Calculated properties

amorphous Si2N2O (1.7 NH2/nm², 3.4 OH/nm², 3.4 NH/nm²), reaction N-H* + Si2H6 → N-SiH3* + SiH4, A = 1.18 nm², P = 10 Pa; transition-state theory on HSE06-D3(BJ)//r2SCAN+rVV10 (remark: r2SCAN+rVV10 missed its lab check on sticking probabilities; its edge-sharing tetrahedra may be unusually reactive; one patch of a glass that a learned potential made; the slab has a lower form; with estimated vibrations); log10(net TOF / s⁻¹) at 150 °C, without competing reactions -13.2; log10(net TOF / s⁻¹) at 250 °C, without competing reactions -10.6; log10(net TOF / s⁻¹) at 350 °C, without competing reactions -8.7; log10(net TOF / s⁻¹) at 450 °C, without competing reactions -7.4
bare TiN(100), reaction [C4H9O3P]H* + Hf(NMe2)4 → [C4H9O3P]Hf(NMe2)3* + HNMe2 (Hf(NMe2)4 = tetrakis(dimethylamido)hafnium) at a full inhibitor layer of butylphosphonic acid (bound by BuPO3H2 → PC4H10O3* + ½ H2; 5.6 per nm²), less one molecule per cell,, 1.78 nm² cell, gas at 10 Pa; transition-state theory on optB88-vdW//r2SCAN+rVV10 (remark: not checked against measurements; an unconfirmed saddle; with estimated vibrations); log10(net TOF / s⁻¹) at 150 °C, without competing reactions -18.1; log10(net TOF / s⁻¹) at 250 °C, without competing reactions -16.1; log10(net TOF / s⁻¹) at 350 °C, without competing reactions -14.7
amorphous Ta2O5 with 4.7 OH per nm², reaction RuCpEt(CO)2 → Ru(C5H5)Et(CO)* + CO (RuCpEt(CO)2 = dicarbonyl(cyclopentadienyl)(ethyl)ruthenium), 1.27 nm² cell, gas at 10 Pa; transition-state theory on ωB97M-V//r2SCAN+rVV10 (remark: r2SCAN+rVV10 missed its lab check on sticking probabilities; one patch of a glass that a learned potential made; the saddle may be that of another motion; the slab has a lower form; with estimated vibrations); log10(net TOF / s⁻¹) at 150 °C, without competing reactions -9.3; log10(net TOF / s⁻¹) at 250 °C, without competing reactions -7.9; log10(net TOF / s⁻¹) at 350 °C, without competing reactions -6.9; log10(net TOF / s⁻¹) at 450 °C, without competing reactions -6.2
bare Mo(110) slab, reaction MoO2Cl2 → MoO2Cl* + Cl* at a full inhibitor layer of bis(dimethylamino)dimethylsilane (bound by SiMe2(NMe2)2 → SiC6H17N2* + ½ H2; 2.0 per nm²), A = 1.54 nm², P = 10 Pa; transition-state theory on rev-vdW-DF2//r2SCAN+rVV10 (remark: not checked against measurements; from a constrained structure, not a true saddle; the adsorbed precursor is ionized, so this holds only at about one per cell; the inhibitors move aside, over an unknown barrier; the top may be a constrained point on the way into the layer; with estimated vibrations); log10(net TOF / s⁻¹) at 250 °C, without competing reactions 4.2; log10(net TOF / s⁻¹) at 400 °C, without competing reactions 4.1; log10(net TOF / s⁻¹) at 550 °C, without competing reactions 3.9
bare Ru(0001) slab, reaction HfI4 → HfI3* + I* at a full inhibitor layer of butanal (bound by butanal → C4H7O* + ½ H2; 3.8 per nm²), less one molecule per cell,, A = 1.57 nm², P = 10 Pa; transition-state theory on r2SCAN+rVV10 (remark: not checked against measurements; from a constrained structure, not a true saddle; the inhibitors move aside, over an unknown barrier; with estimated vibrations); log10(net TOF / s⁻¹) at 150 °C, without competing reactions 4.0; log10(net TOF / s⁻¹) at 250 °C, without competing reactions 3.9; log10(net TOF / s⁻¹) at 350 °C, without competing reactions 3.9
a-SiO2 with an OH site density of 4.1 sites/nm², reaction [C4H9O3P]H* + Hf(NEtMe)4 → [C4H9O3P]Hf(NEtMe)3* + HNEtMe (Hf(NEtMe)4 = tetrakis(ethylmethylamido)hafnium) at a full inhibitor layer of butylphosphonic acid (bound by BuPO3H2 + OH* → PC4H10O3* + H2O; 3.4 per nm²), less one molecule per cell,, A = 1.45 nm², P = 10 Pa; transition-state theory on ωB97M-V//r2SCAN+rVV10 (remark: not checked against measurements; a chelated product may be lower; an upper limit; one patch of a glass that a learned potential made; the slab has a lower form; with estimated vibrations); log10(net TOF / s⁻¹) at 150 °C, without competing reactions 4.1; log10(net TOF / s⁻¹) at 250 °C, without competing reactions 4.1; log10(net TOF / s⁻¹) at 350 °C, without competing reactions 4.0
Cl-terminated Si(100)-(2×1), one Cl per surface dimer atom, reaction SiH4 → SiH3* + H* (opening one of the surface's Si-Si bonds), A = 1.18 nm², P = 10 Pa; transition-state theory on r2SCAN+rVV10 (remark: this method missed its lab check on sticking probabilities; the product can fall back, so it assumes a further step that takes 1 s; with estimated vibrations); log10(net TOF / s⁻¹) at 150 °C, without competing reactions -25.1; log10(net TOF / s⁻¹) at 250 °C, without competing reactions -20.0; log10(net TOF / s⁻¹) at 350 °C, without competing reactions -17.3; log10(net TOF / s⁻¹) at 450 °C, without competing reactions -16.5
amorphous HfO2 with 6.7 OH per nm², reaction [CH3S]* + HfCp(NMe2)3 → NMe2* + [CH3S]Hf(C5H5)(NMe2)2 (HfCp(NMe2)3 = (cyclopentadienyl)tris(dimethylamido)hafnium) at a full inhibitor layer of methanethiol (bound by MeSH + OH* → CH3S* + H2O; 3.3 per nm²), 1.19 nm² cell, gas at 10 Pa; transition-state theory on ωB97M-V//r2SCAN+rVV10 (remark: not checked against measurements; from a constrained structure, not a true saddle; one patch of a glass that a learned potential made; the true top may be higher; with estimated vibrations); log10(net TOF / s⁻¹) at 150 °C, without competing reactions -1.9; log10(net TOF / s⁻¹) at 250 °C, without competing reactions -2.9; log10(net TOF / s⁻¹) at 350 °C, without competing reactions -3.6
Si0.5Ge0.5(100)-(2×1), with one H on each dimer atom, reaction Si2H6 → SiH2(SiH3)* + H* (opening one of the surface's Si-Ge bonds), 1.22 nm² cell, gas at 10 Pa; transition-state theory on ωB97M-V//r2SCAN+rVV10 (remark: r2SCAN+rVV10 missed its lab check on sticking probabilities; one random arrangement of the alloy; with estimated vibrations); log10(net TOF / s⁻¹) at 150 °C, without competing reactions -19.6; log10(net TOF / s⁻¹) at 250 °C, without competing reactions -15.6; log10(net TOF / s⁻¹) at 350 °C, without competing reactions -12.8; log10(net TOF / s⁻¹) at 450 °C, without competing reactions -10.8
amorphous Si3N4 with 4.3 NH2 and 4.3 NH per nm², reaction N-H* + Ti(NMe2)4 → N-Ti(NMe2)3* + HNMe2 (Ti(NMe2)4 = tetrakis(dimethylamido)titanium) at a full inhibitor layer of acetic acid (bound by AcOH + NH2* → C2H3O2* + NH3; 4.3 per nm²), 1.16 nm² cell, gas at 10 Pa; transition-state theory on r2SCAN+rVV10 (remark: not checked against measurements; its edge-sharing tetrahedra may be unusually reactive; one patch of a glass that a learned potential made; the slab has a lower form; with estimated vibrations); log10(net TOF / s⁻¹) at 150 °C, without competing reactions -11.9; log10(net TOF / s⁻¹) at 250 °C, without competing reactions -10.5; log10(net TOF / s⁻¹) at 350 °C, without competing reactions -9.6
bare Pt(111) slab, reaction MoO2Br2 → MoO2Br* + Br*, A = 1.07 nm², P = 10 Pa; transition-state theory on rev-vdW-DF2//r2SCAN+rVV10 (remark: this method missed its lab check on sticking probabilities; its electronic state is in doubt; the adsorbed molecule has a nearly broken bond; the product can fall back, so it assumes a further step that takes 1 s); log10(net TOF / s⁻¹) at 150 °C, without competing reactions 3.2; log10(net TOF / s⁻¹) at 250 °C, without competing reactions 3.1; log10(net TOF / s⁻¹) at 350 °C, without competing reactions 1.2; log10(net TOF / s⁻¹) at 450 °C, without competing reactions -0.8
bare W(110) slab, reaction Hf(MeCp)2Me(OMe) → C14H19HfO* + H* (by C-H scission; Hf(MeCp)2Me(OMe) = methoxo(methyl)bis(methylcyclopentadienyl)hafnium) at a full inhibitor layer of butanal (bound by butanal → C4H7O* + ½ H2; 4.0 per nm²), A = 1.48 nm², P = 10 Pa; transition-state theory on optB88-vdW//r2SCAN+rVV10 (remark: not checked against measurements; a product has no bond to the surface, and might desorb; assumes that the H is carried off; with estimated vibrations); log10(net TOF / s⁻¹) at 150 °C, without competing reactions -14.9; log10(net TOF / s⁻¹) at 250 °C, without competing reactions -12.9; log10(net TOF / s⁻¹) at 350 °C, without competing reactions -11.5
Cu2O(100) surface bearing 5.6 bridging OH groups per nm², representing the native oxide of copper, reaction [C5H7O2]* + Hf(NMe2)4 → NMe2* + [C5H7O2]Hf(NMe2)3* (Hf(NMe2)4 = tetrakis(dimethylamido)hafnium) at a full inhibitor layer of acetylacetone (enol) (bound by Hacac + OH* → C5H7O2* + H2O; 2.8 per nm²), A = 1.43 nm², P = 10 Pa; transition-state theory on optB88-vdW//r2SCAN+rVV10 (remark: not checked against measurements; a surface atom is drawn up, over an unknown barrier; from a constrained structure, not a true saddle; in the adsorbed product the ligand only bridges to the surface; the product can fall back, so it assumes a further step that takes 1 s; with estimated vibrations); log10(net TOF / s⁻¹) at 150 °C, without competing reactions -18.8; log10(net TOF / s⁻¹) at 250 °C, without competing reactions -17.1; log10(net TOF / s⁻¹) at 350 °C, without competing reactions -17.3
bare Cu(111) slab, reaction HfCp(NMe2)3 → C11H22HfN3* + H* (by C-H scission; HfCp(NMe2)3 = (cyclopentadienyl)tris(dimethylamido)hafnium) at a full inhibitor layer of hexanethiol (bound by HexSH → C6H13S* + ½ H2; 6.1 per nm²), less one molecule per cell,, A = 1.48 nm², P = 10 Pa; transition-state theory on optB88-vdW//r2SCAN+rVV10 (remark: not checked against measurements; a lower path may exist; a surface atom is drawn up, over an unknown barrier; from a constrained structure, not a true saddle; the final products' energy is unknown; with estimated vibrations); log10(net TOF / s⁻¹) at 150 °C, without competing reactions -34.0; log10(net TOF / s⁻¹) at 250 °C, without competing reactions -28.0; log10(net TOF / s⁻¹) at 350 °C, without competing reactions -23.9
a-Al2O3 with an OH site density of 7.2 sites/nm², reaction iPrOH → OiPr* + H* (by O-H scission; iPrOH = isopropanol), A = 1.11 nm², P = 10 Pa; transition-state theory on rev-vdW-DF2//r2SCAN+rVV10 (remark: this method missed its lab check on sticking probabilities; one patch of a glass that a learned potential made; the product can fall back, so it assumes a further step that takes 1 s; the product is barely a minimum; the slab has a lower form; with estimated vibrations); log10(net TOF / s⁻¹) at 150 °C, without competing reactions -7.3; log10(net TOF / s⁻¹) at 250 °C, without competing reactions -8.6; log10(net TOF / s⁻¹) at 350 °C, without competing reactions -9.4; log10(net TOF / s⁻¹) at 450 °C, without competing reactions -10.0
hydroxylated monoclinic ZrO2 (-111) surface with a bridging OH density of 4.5 nm⁻², reaction [C6H6N]* + MoCl5 → Cl* + [C6H6N]MoCl4* at a full inhibitor layer of aniline (bound by aniline + OH* → C6H6N* + H2O; 2.3 per nm²), A = 1.33 nm², P = 10 Pa; transition-state theory on r2SCAN+rVV10 (remark: not checked against measurements; from a constrained structure, not a true saddle; in the adsorbed product the ligand only bridges to the surface; the product can fall back, so it assumes a further step that takes 1 s; with estimated vibrations); log10(net TOF / s⁻¹) at 250 °C, without competing reactions -3.2; log10(net TOF / s⁻¹) at 400 °C, without competing reactions -2.6; log10(net TOF / s⁻¹) at 550 °C, without competing reactions -2.9
model of the native oxide film on cobalt, wurtzite CoO(0001) with bridging OH at a surface density of 5.7 nm⁻², reaction O-H* + Mo(NMe2)4 → O-Mo(NMe2)3* + HNMe2 (Mo(NMe2)4 = tetrakis(dimethylamido)molybdenum), A = 1.40 nm², P = 10 Pa; transition-state theory on HSE06-D3(BJ)//r2SCAN+rVV10 (remark: r2SCAN+rVV10 missed its lab check on sticking probabilities; a spin crossing wasn't calculated; an electron probably moves on adsorption; includes a rearrangement of the surface); log10(net TOF / s⁻¹) at 150 °C, without competing reactions 4.2; log10(net TOF / s⁻¹) at 250 °C, without competing reactions 4.1; log10(net TOF / s⁻¹) at 350 °C, without competing reactions 4.1; log10(net TOF / s⁻¹) at 450 °C, without competing reactions 4.0
bare C54-TiSi2(001), reaction MoO2Cl2 → MoO2Cl* + Cl* at a full inhibitor layer of acetic acid (bound by AcOH → C2H3O2* + H*; 3.2 per nm²), less one molecule per cell,, 1.57 nm² cell, gas at 10 Pa; transition-state theory on optB88-vdW//r2SCAN+rVV10 (remark: not checked against measurements; its electronic state is in doubt; the product can fall back, so it assumes a further step that takes 1 s; the slab has a lower form; with estimated vibrations); log10(net TOF / s⁻¹) at 250 °C, without competing reactions 3.2; log10(net TOF / s⁻¹) at 400 °C, without competing reactions 2.5; log10(net TOF / s⁻¹) at 550 °C, without competing reactions 2.1